Ba3(VO)2(PO4)4 (No. 2), N_O defect, site 2i at 0.05 0.48 0.13 / r2SCAN with HSE06 band edges / emission FWHM at 300 K for hole capture in charge state -1 0.67 eV
MgCu2 (Fd-3m), (110) surface, ending in half a plane of Cu over MgCu / r2SCAN meta-GGA / workfunction 4.0 eV